Computed values

[DFT (r2SCAN)] DyPtBi [F-43m] (remark: metallic, and in good metals electrons carry most of the heat): Pugh's ductility index (B/G) = 2.12, longitudinal wave velocity = 3.59 km/s, transverse wave speed cT = 1.93 km/s, Debye velocity = 2.16 km/s, ΘD = 220 K, κ_min = 0.49 W/m-K
[DFT (r2SCAN)] hexagonal La3MnInS7 [P6_3]: Pugh's ductility index (B/G) = 1.93, longitudinal wave velocity = 4.41 km/s, transverse wave speed cT = 2.44 km/s, Debye velocity = 2.72 km/s, ΘD = 281 K, κ_min = 0.62 W/m-K
[r2SCAN+U] orthorhombic Sr2Mn2O5 [Pbam]: Pugh's ductility index (B/G) = 1.50, longitudinal wave velocity = 6.55 km/s, transverse wave speed cT = 3.89 km/s, Debye velocity = 4.31 km/s, ΘD = 552 K, κ_min = 1.5 W/m-K
[DFT (r2SCAN)] cubic PdRh5Te8 [F-43m] (remark: metallic, and in good metals electrons carry most of the heat): Pugh's ductility index (B/G) = 4.58, longitudinal wave velocity = 3.90 km/s, transverse wave speed cT = 1.60 km/s, Debye velocity = 1.82 km/s, ΘD = 188 K, κ_min = 0.48 W/m-K
[DFT (r2SCAN)] Sc6InGa2 [Immm] (remark: metallic, and in good metals electrons carry most of the heat): Pugh's ductility index (B/G) = 1.49, longitudinal wave velocity = 5.59 km/s, transverse wave speed cT = 3.33 km/s, Debye velocity = 3.68 km/s, ΘD = 390 K, κ_min = 0.86 W/m-K
[DFT (r2SCAN)] orthorhombic La2CuScS5 [Pnma]: Pugh's ductility index (B/G) = 2.06, longitudinal wave velocity = 5.37 km/s, transverse wave speed cT = 2.91 km/s, Debye velocity = 3.25 km/s, ΘD = 349 K, κ_min = 0.81 W/m-K
[DFT (r2SCAN)] MgZnO2 [I-42d]: Pugh's ductility index (B/G) = 3.01, longitudinal wave velocity = 6.79 km/s, transverse wave speed cT = 3.26 km/s, Debye velocity = 3.66 km/s, ΘD = 479 K, κ_min = 1.4 W/m-K
[DFT (r2SCAN)] tetragonal NbCuAuZn [P4mm] (remark: metallic, and in good metals electrons carry most of the heat): Pugh's ductility index (B/G) = 3.56, longitudinal wave velocity = 4.33 km/s, transverse wave speed cT = 1.96 km/s, Debye velocity = 2.21 km/s, ΘD = 266 K, κ_min = 0.75 W/m-K
[DFT (r2SCAN)] Ge3As4 [P-43m]: Pugh's ductility index (B/G) = 1.55, longitudinal wave velocity = 4.42 km/s, transverse wave speed cT = 2.60 km/s, Debye velocity = 2.88 km/s, ΘD = 300 K, κ_min = 0.66 W/m-K
[DFT (r2SCAN)] Ga2O(PO4) [P-1]: Pugh's ductility index (B/G) = 1.64, longitudinal wave velocity = 6.33 km/s, transverse wave speed cT = 3.67 km/s, Debye velocity = 4.07 km/s, ΘD = 552 K, κ_min = 1.6 W/m-K
[DFT (r2SCAN)] monoclinic AgPdO(AsO4) [C2/c]: Pugh's ductility index (B/G) = 3.00, longitudinal wave velocity = 5.03 km/s, transverse wave speed cT = 2.42 km/s, Debye velocity = 2.72 km/s, ΘD = 350 K, κ_min = 1.0 W/m-K
[DFT (r2SCAN)] LaZn3 [Cmcm] (remark: metallic, and in good metals electrons carry most of the heat): Pugh's ductility index (B/G) = 2.50, longitudinal wave velocity = 3.74 km/s, transverse wave speed cT = 1.91 km/s, Debye velocity = 2.14 km/s, ΘD = 234 K, κ_min = 0.57 W/m-K
[r2SCAN+rVV10] orthorhombic Cs3RuO3 [Cmcm]: Pugh's ductility index (B/G) = 2.73, longitudinal wave velocity = 3.02 km/s, transverse wave speed cT = 1.50 km/s, Debye velocity = 1.68 km/s, ΘD = 171 K, κ_min = 0.39 W/m-K
[DFT (r2SCAN)] orthorhombic YNiIr2Si2 [Imma] (remark: metallic, and in good metals electrons carry most of the heat): Pugh's ductility index (B/G) = 1.94, longitudinal wave velocity = 5.60 km/s, transverse wave speed cT = 3.09 km/s, Debye velocity = 3.45 km/s, ΘD = 415 K, κ_min = 1.1 W/m-K
[DFT (r2SCAN)] orthorhombic MnPd7 [Cmmm] (remark: metallic, and in good metals electrons carry most of the heat): Pugh's ductility index (B/G) = 2.82, longitudinal wave velocity = 4.79 km/s, transverse wave speed cT = 2.35 km/s, Debye velocity = 2.64 km/s, ΘD = 320 K, κ_min = 0.87 W/m-K
[DFT (r2SCAN)] monoclinic La3Rh2Zn4 [C2/m] (remark: metallic, and in good metals electrons carry most of the heat): Pugh's ductility index (B/G) = 4.50, longitudinal wave velocity = 3.45 km/s, transverse wave speed cT = 1.43 km/s, Debye velocity = 1.61 km/s, ΘD = 171 K, κ_min = 0.44 W/m-K